Computed values

r2SCAN+U gives Sr3NiGe2O8 (P-3m1) a density of 5.24 g cm⁻³.
r²SCAN predicts that AgMo6S8 Chevrel phase has a silver 4d density of states at the Fermi energy per eV per silver atom of 0.057, a molybdenum 4d density of states at the Fermi energy per eV per molybdenum atom of 0.93 and a sulfur 3p density of states at the Fermi energy per eV per sulfur atom of 0.24.
r²SCAN gives skutterudite Co2Ge3Se3 a calculated volume deformation potential of the minimum direct band gap of -2.17 eV and a bulk modulus of 107 GPa.
r²SCAN predicts that Zr4N5 (#12) has a mean Zr Bader volume of 11.2 Å³ and a mean N Bader volume of 14.8 Å³.
r2SCAN shifted to the HSE06 gap + spin-orbit coupling gives WMoSe3S (#187) a calculated excess of the optical onset over the energy gap of 0.79 eV, an energy at which direct absorption first reaches 10 per micrometre of 2.10 eV, a linear absorption coefficient (direct transitions, 589 nm) of 10 per μm and an ideal solar conversion efficiency of a 0.5 micron thick PV cell without phonon-assisted absorption of 12.9 %.
r²SCAN gives Cu2Al (I4/mmm) a CIE 1976 lightness of 77, an a* of 16, a b* coordinate in CIELAB colour space of 3 and a chroma in the CIE L*a*b* colour space of 16.
HSE predicts that BaYGe4N7 (P63mc) has a calculated energy gap of 2.84 eV.
r2SCAN shifted to the HSE06 gap + spin-orbit coupling gives Cs2PtC2 (#164) a real part of the refractive index at 589 nm with the electric field perpendicular to c of 2.16 and a refractive index along the c axis at 589 nm of 5.39.
r2SCAN+rVV10 predicts that Rb2Th(SH)2S2 (C2/m) has an average volume per atom of 25.5 Å³/atom.
r²SCAN gives Ni2RhSb (#123) a mean Ni Bader volume of 11.2 Å³, a mean Rh Bader volume of 15.5 Å³ and a mean Sb Bader volume of 15.9 Å³.
r2SCAN+rVV10 gives Ag2ZnAlSe4 (I-4) a CIE 1976 lightness of 43, an a* of -1, a b* coordinate in CIELAB colour space of -9 and a chroma in the CIE L*a*b* colour space of 9.
r2SCAN+rVV10 gives C29H33BNO2P (#1) an elastic stiffness constant C11 of 13.7 GPa, an elastic stiffness constant C12 of 8.6 GPa, an elastic stiffness constant C13 of 11.5 GPa, an elastic stiffness constant C22 of 15.7 GPa, an elastic stiffness constant C23 of 7.4 GPa and an elastic stiffness constant C33 of 15.5 GPa.
r2SCAN + spin-orbit coupling predicts that C10H21Br2N3 (P21) has a valence-band spin splitting Δv of 18 meV and a conduction-band spin splitting Δc of 0.00 meV.
r2SCAN shifted to the HSE06 gap predicts that Ra2AcSbO6 (#148) has a refractive index extrapolated to infinite wavelength of 1.95, an ε_inf of 3.81, a real refractive index (589 nm) of 1.98, a long-wavelength Δn of 0.008, an optical anisotropy Δn (589 nm) of 0.008 and an Abbe number of 43.
r2SCAN+U gives Cs2MnO4 (#9) a 300 K effective density of valence-band states NV of 8.7e+20 cm^-3, a ΔE to next VB (same spin) of 0.00 eV and a splitting between the highest spin-up and highest spin-down valence states of 1.47 eV.
r²SCAN gives La3CoGa3Ge2 (#189) an interband ε2 averaged over 800–2500 nm of 21.
r²SCAN predicts that Pt6Zn5Si (#71) has an optical dielectric constant (real part, 633 nm) of -5.8 and an absorptive part ε2 of the complex permittivity for 633 nm light of 12.
r2SCAN+rVV10 predicts that KNa3Zr2Se6 (#12) has a K 3p electron count per atom (filled states) of 6.0, an occupied K 3p band centre relative to the VBM of -12.68 eV, a Zr 4d electron count per atom (filled states) of 2.6, a Se 4p electron count per atom (filled states) of 4.9 and an occupied Se 4p band centre relative to the VBM of -1.77 eV.
r2SCAN+rVV10 predicts that Rb2LiNbS4 (#70) has a Vzz(Rb) of 3.65 ×10²¹ V/m², an asymmetry parameter η of the Rb EFG tensor of 0.70, a Rb quadrupolar coupling magnitude of 11.8 MHz, a highest ν_NQR(Rb) of 6.35 MHz, a Vzz(Li) of -0.032 ×10²¹ V/m² and an asymmetry parameter η of the Li EFG tensor of 0.96.
r2SCAN+rVV10 gives Nb2NiS6 (#12) a CIE 1976 lightness of 66, an a* of 0.00, a b* coordinate in CIELAB colour space of 1 and a chroma in the CIE L*a*b* colour space of 1.
r²SCAN gives WAlSi (#107) a DOS(EF) of 0.47 per eV per atom.
r²SCAN predicts that HoRuB2 (#62) has a Drude plasma frequency of 2.20 eV, a vF,rms of 1.88 ×10⁵ m/s, a ρλ of 21.3 ×10⁻¹⁶ Ω m², a smallest intraband plasma frequency of 2.13 eV, a max. plasma freq. of 2.30 eV and a resistivity × MFP along the best axis of 19.6 ×10⁻¹⁶ Ω m².
r2SCAN+rVV10 gives Cs2Sn3Br8 (#12) a mean Cs Bader volume of 40.2 Å³, a mean Sn Bader volume of 23.9 Å³ and a mean Br Bader volume of 41.2 Å³.
r²SCAN gives Mg5PdPt6 (#71) a mean Mg Bader volume of 5.1 Å³, a mean Pd Bader volume of 16.8 Å³ and a mean Pt Bader volume of 23.7 Å³.
r2SCAN+U gives Mn2P3O10 (#2) an electron m* at 20° relative to [11−1] of 3.7 m₀, an electron m* at 9° relative to [111] of 13 m₀ and an electron m* at 9° relative to [1−10] of 20 m₀.
r2SCAN+rVV10 gives MgInGaSe4 (I-4) a dE_g/dP of 25.2 meV/GPa, a calculated V(dE_g/dV) of -0.94 eV, a calculated volume deformation potential of the minimum direct band gap of -0.94 eV and a bulk modulus of 37.4 GPa.
r²SCAN predicts that CsSb2O4(PO4) (#12) has a shortest P–O distance of 1.51 Å, a shortest Sb–O distance of 1.93 Å and a shortest Cs–O distance of 3.08 Å.
r²SCAN predicts that ScPd3Sn (Cmcm) has a mean Sc Bader volume of 10.3 Å³, a mean Pd Bader volume of 18.8 Å³ and a mean Sn Bader volume of 17.9 Å³.
r²SCAN predicts that MnPtAuZn (I-4m2) has a shortest Mn–Au distance of 2.72 Å, a shortest Mn–Pt distance of 2.72 Å and a shortest Pt–Zn distance of 2.72 Å.
r²SCAN predicts that Mg3IrZn2 (#10) has an enthalpy of formation of -0.23 eV/atom.
r²SCAN gives Hf4ZnGaC2 (#187) a Ga 4p electron count per atom (filled states) of 2.2, a Ga 4p-band center vs. EF (occupied states) of -2.19 eV, a C 2p electron count per atom (filled states) of 3.3 and a C 2p-band center vs. EF (occupied states) of -3.46 eV.
r²SCAN predicts that Th5Ge4As (#87) has an interband contribution to ε2 at 3 eV of 14 and an interband contribution to ε2 at 5 eV of 8.2.